DFT results

When LaTaN2O in Fmmm is calculated with PBEsol, the hole effective mass mh* harmonically averaged over directions is 0.296 m0.

When orthorhombic O3SnSr in Pnma (uniaxial strain ε = -1% along [010]) is calculated with PBE, the hole effective mass mh* harmonically averaged over directions is 2.013 m0, the E_strain is 0.881 meV atom⁻¹ and the σ (uniaxial, tension positive) is -1.948 GPa.

When MoS2Se2W in Pm ((001) biaxial strain, ε∥ = +2%, ε⊥ = 0) is calculated with GFN1-xTB (tight binding), the hole effective mass mh* harmonically averaged over directions is 0.650 m0, the E_strain is 8.664 meV atom⁻¹ and the half-trace of the in-plane stress tensor (compression negative) is 3.655 GPa.

We ran PBEsol on BN2Sc in P3m1 and found that its hole effective mass mh* harmonically averaged over directions is 1.094 m0.

We ran PBEsol on Pb2ZrSnO6 in P4/mmm (remark: doubtful) and found that its hole effective mass mh* harmonically averaged over directions is 1.605 m0.

We ran rev-vdW-DF2 on Al3B5N8 in Pmm2 (3 GPa) (remark: doubtful) and found that its hole effective mass mh* harmonically averaged over directions is 1.109 m0.

When GeO6Zr2 in C222 is calculated with vdW-DF-C09 (remark: doubtful), the hole effective mass mh* harmonically averaged over directions is 3.485 m0.

When Ag6GeMoS8 in Pm is calculated with PBE (remark: doubtful), the hole effective mass mh* harmonically averaged over directions is 0.761 m0.

When Hg3PbSe2Te2 in Cm is calculated with GLLB-SC, the hole effective mass mh* harmonically averaged over directions is 0.761 m0.

When Na2Zn2SiSe in P4mm is calculated with PBEsol (remark: doubtful: the gap is so narrow that the bands may be inverted), the hole effective mass mh* harmonically averaged over directions is 0.224 m0.

We ran LDA on AgAsHgS3 in Cc (biaxially strained by -3% in the (001) plane) (remark: doubtful) and found that its hole effective mass mh* harmonically averaged over directions is 0.945 m0.

We ran PBEsol on a sheet of MoSSe and found that its hole effective mass mh* harmonically averaged over directions is 0.660 m0.